Crystal  Case  Method  Remark  log10(θ) at adsorption-desorption equilibrium for the intact molecule, 250 °C, reactions ignored
amorphous HfO2 film surface with an areal OH density of 6.7/nm²  HfCl4 adsorbed on a full inhibitor layer of 1,2,4-triazole (bound by triazole + OH* → C2H2N3* + H2O; 4.2 per nm²), at a gas pressure of 10 Pa, in a 1.19 nm² simulation cell  transition-state theory on rev-vdW-DF2//r2SCAN+rVV10  not checked against measurements; one patch of a glass that a learned potential made; with estimated vibrations  -2.2
bare (110) face of tungsten  HfCl4 adsorbed on a full inhibitor layer of benzenethiol (bound by PhSH → C6H5S* + ½ H2; 2.0 per nm²), at a gas pressure of 10 Pa, in a 1.48 nm² simulation cell  transition-state theory on r2SCAN+rVV10  not checked against measurements; with estimated vibrations  -6.8